Calculated properties

- MoSi2-type AlAu2, point defect Pt(Al), 1 in 9: LDA density of states within about 0.4 eV of the Fermi energy 0.279 states/eV per atom
- hexagonal Al3NiHf2 [P6_3/mmc, #194], neutral point defect Al(Ni), 36-atom cell: PBEsol density of states within about 0.4 eV of the Fermi energy 0.758 states/eV per atom